Simulation summary

According to r²SCAN with spin–orbit coupling, Cl4 Cs1 Na2 Rb1 in P2/m, monoclinic has an E<sub>g</sub> (r2SCAN+SOC) of 5.38 eV.

According to r²SCAN+U, Mg<sub>2</sub>FeO<sub>2</sub>(BO<sub>3</sub>) ludwigite has a net magnetic moment μ of 0.00 μ_B/atom.